Calculated properties

r2SCAN meta-GGA run on amorphous 1:3:6 indium-gallium-zinc oxide, O atom (bonded to 1 Ga and 3 Zn; 3.21 Å from the defect) at an O vacancy (charge 0; the missing O was bonded to 1 Ga and 3 Zn; nearest metals Ga at 1.6 Å, Zn at 1.6 Å, Zn at 2.1 Å, Zn at 2.4 Å and Ga at 3.4 Å) (remark: such values missed their lab check; a learned potential made the glass) finished: ¹⁷O quadrupole coupling C_Q (eQV_zz/h) = 2.70 MHz, EFG asymmetry parameter η = 0.54
r2SCAN meta-GGA run on a-InZnO (In:Zn = 1:2), O atom (bonded to 3 In and 1 Zn; 3.29 Å from the defect) at an O vacancy holding one H (charge +1; as H on metal; the missing O was bonded to 1 In and 3 Zn; nearest metals Zn at 1.7 Å, In at 1.9 Å, Zn at 2.2 Å, Zn at 2.7 Å and In at 3.3 Å) (remark: such values missed their lab check; a learned potential made the glass) finished: ¹⁷O quadrupole coupling C_Q (eQV_zz/h) = -2.60 MHz, EFG asymmetry parameter η = 0.81